Ag2Al3Zn3 [R32, #155] was studied in PET-OMAD-S (machine-learned potential), where its atomic volume equals 15.6 Å3/atom.
Within MACE-MPA-0 (machine-learned potential), Au2PdZn2 [R-3m, #166] ((0001) in-plane biaxial strain of -1.5%) is found to have an atomic volume of 15.9 Å3/atom.
Within HSE06, Mg3MoP4 [Pmn21] is found to have an atomic volume of 23.6 Å3/atom.
wurtzite-kesterite Ag2S4SnZn was studied in HISS, where its atomic volume equals 23.0 Å3/atom.
Within PET-OMat-S (machine-learned potential), LaPtSi3 [Fmm2, #42] is found to have an atomic volume of 18.5 Å3/atom.
C4SiTa2V [P3m1, #156] was studied in HSE06, where its atomic volume equals 12.4 Å3/atom.
CsNaCdS2 [I-4m2] was studied in LDA, where its atomic volume equals 25.5 Å3/atom.
Within GGA-PBEsol, Na4GaI5 [C2/m] is found to have an atomic volume of 33.1 Å3/atom.
Within r²SCAN, ScMoN3 [Ama2] is found to have an atomic volume of 13.1 Å3/atom.
Within HSE06, C6NbTa3Ti2 [P3m1, #156] is found to have an atomic volume of 10.7 Å3/atom.
TlNaAg2Se2 [P-3m1] was studied in PBEsol+D3(BJ) (remark: doubtful: it relaxed to a cell whose proportions differ from the given one's by over 8%), where its atomic volume equals 21.4 Å3/atom.
Within r²SCAN, As3Au4PSr4 [Imm2, #44] ((001) in-plane biaxial strain of -1.5%) is found to have an atomic volume of 25.5 Å3/atom.